| Compound | Symmetry | Functional | Remark | Result |
|---|---|---|---|---|
| MgHgTe2 (magnesium mercury telluride) | I-42d, tetragonal | PET-OMat-S (machine-learned potential) | - | shear modulus (Hill average) 12.29 GPa; Young's modulus (Hill average) 32.98 GPa; elastic constant C11 43.44 GPa; elastic constant C12 29.94 GPa; elastic constant C13 29.96 GPa; elastic constant C33 45.94 GPa |
| In3As2Sb | I-4m2, tetragonal | DFT-PBEsol | - | shear modulus (Hill average) 23.70 GPa; Young's modulus (Hill average) 61.53 GPa; elastic constant C11 87.94 GPa; elastic constant C12 24.90 GPa; elastic constant C13 40.19 GPa; elastic constant C33 70.94 GPa |
| Ga2AlCd3Sb3Te3 | Cm, monoclinic | PET-MAD-S 1.6 (machine-learned potential) | - | shear modulus (Hill average) 20.46 GPa; Young's modulus (Hill average) 52.79 GPa; highest zone-centre vibration of the computed cell 289.9 cm⁻¹; energy of mixing from CdAlSbTe and CdGaSbTe in the R3m structure 1.680 meV/atom; Poisson's ratio (Hill average) 0.290; longitudinal speed of sound in a polycrystal 3.579 km/s |
| SrKTlO2 (strontium potassium thallium oxide) | C2/m, monoclinic | rVV10 | - | shear modulus (Hill average) 20.90 GPa; Young's modulus (Hill average) 52.85 GPa; highest zone-centre vibration of the computed cell 415.7 cm⁻¹; energy of mixing from SrTl2O2 and SrK2O2 in the R-3m structure -128.6 meV/atom; Poisson's ratio (Hill average) 0.264; longitudinal speed of sound in a polycrystal 3.393 km/s |
| TiIrGe (titanium iridium germanide) | P-6m2, hexagonal | PET-OMat-S (machine-learned potential) | - | shear modulus (Hill average) 67.04 GPa; Young's modulus (Hill average) 179.2 GPa; elastic constant C11 337.0 GPa; elastic constant C12 212.4 GPa; elastic constant C13 76.49 GPa; elastic constant C33 286.1 GPa |
| half-Heusler BiPdSc | - | PET-OMAD-S (machine-learned potential) | - | shear modulus (Hill average) 40.89 GPa; Young's modulus (Hill average) 106.8 GPa; elastic constant C11 136.0 GPa; elastic constant C12 69.68 GPa; elastic constant C44 47.04 GPa; Poisson's ratio (Hill average) 0.306 |
| ZnCoPb2O2Se2 | P3m1, trigonal | DFT-PBEsol | not the ground state | shear modulus (Hill average) 21.68 GPa; Young's modulus (Hill average) 58.54 GPa; elastic constant C11 91.70 GPa; elastic constant C12 48.59 GPa; elastic constant C13 53.53 GPa; elastic constant C33 91.49 GPa |
| intermetallic Mg2Zr2Zn | I4/mmm, tetragonal | MACE-MPA-0 (machine-learned potential) | - | shear modulus (Hill average) 29.90 GPa; Young's modulus (Hill average) 76.98 GPa; elastic constant C11 93.48 GPa; elastic constant C12 36.25 GPa; elastic constant C13 52.75 GPa; elastic constant C33 72.20 GPa |
| TaSi3C4 | P3m1, trigonal | MACE-MPA-0 (machine-learned potential) | - | shear modulus (Hill average) 105.0 GPa; Young's modulus (Hill average) 267.9 GPa; elastic constant C11 359.2 GPa; elastic constant C12 121.1 GPa; elastic constant C13 103.8 GPa; elastic constant C33 417.9 GPa |
| Ca2PtAu | P4/mmm | PET-OMat-S (machine-learned potential) | - | shear modulus (Hill average) 23.27 GPa; Young's modulus (Hill average) 61.55 GPa; elastic constant C11 80.22 GPa; elastic constant C12 48.49 GPa; elastic constant C13 44.43 GPa; elastic constant C33 85.11 GPa |
| InScO3 (indium scandium oxide) | R3c, rhombohedral | PET-MAD-S 1.6 (machine-learned potential) | - | shear modulus (Hill average) 77.67 GPa; Young's modulus (Hill average) 203.1 GPa; elastic constant C11 300.0 GPa; elastic constant C12 151.8 GPa; elastic constant C13 113.3 GPa; elastic constant C33 243.6 GPa |
| LiBiCl6 (lithium bismuth chloride) | P312, trigonal | DFT-PBEsol | - | shear modulus (Hill average) 7.18 GPa; Young's modulus (Hill average) 18.78 GPa; elastic constant C11 28.37 GPa; elastic constant C12 11.38 GPa; elastic constant C13 8.28 GPa |